Task: estimate the HSE06 hybrid DFT result for the (001) surface of CaCoGa4 (Pmma) (20.3 Å film) (remark: doubtful: it includes the strain energy of another functional's geometry).
Answer: E_surf 1.1 J/m^2

Task: estimate the HSE06 hybrid DFT result for the (10-10) Cl1 Cs3 F2 surface (P-3m1, No. 164) (11.4 Å thick film).
Answer: E_surf 0.3 J/m^2

Q: What does r2SCAN meta-GGA give for the (11-20) Ag1 F2 Ni1 surface (R-3m, No. 166) (4.4 Å thick film)?
A: The E_surf is 0.8 J/m^2.

Task: estimate the r2SCAN meta-GGA result for the (10-10) surface of MnNi3Ga2 (P-3m1) (3.5 Å film).
Answer: E_surf 1.9 J/m^2

Task: estimate the r²SCAN+SOC result for the (100) surface of IrRh (Pmmn) (12.1 Å film).
Answer: E_surf 2.9 J/m^2

Task: estimate the DFT (PBEsol) result for the (110) Se1 Si1 Y2 surface (I4₁/amd, No. 141) (8.1 Å thick film).
Answer: E_surf 1.4 J/m^2

Task: estimate the r2SCAN meta-GGA result for the (100) Lu1 O3 Sc1 surface (Pnma, No. 62) (8.4 Å thick film).
Answer: E_surf 1.5 J/m^2

Q: What does HSE06 hybrid DFT give for the (10-10) Co3 Sc2 Si1 surface (P6₃/mmc, No. 194) (12.9 Å thick film) (remark: doubtful: it includes the strain energy of another functional's geometry)?
A: The E_surf is 2.2 J/m^2.

Q: What does HSE06 hybrid DFT give for the (100) In1 Sb2 Se1 surface (P-1, No. 2) (8.0 Å thick film) (remark: doubtful: it includes the strain energy of another functional's geometry)?
A: The E_surf is 0.4 J/m^2.

Task: estimate the r2SCAN meta-GGA result for the (110) CsCl-type KF surface (6.7 Å thick film).
Answer: E_surf 0.4 J/m^2

Q: What does DFT (PBEsol) give for the (010) Ag1 Co2 F8 Ni1 surface (Cmmm, No. 65) (10.2 Å thick film) (remark: not the ground state)?
A: The E_surf is 0.3 J/m^2.

Task: estimate the DFT (PBEsol) result for the (10-10) Al4 Co2 Ni1 Rh1 surface (R-3m, No. 166) (5.9 Å thick film).
Answer: E_surf 2.4 J/m^2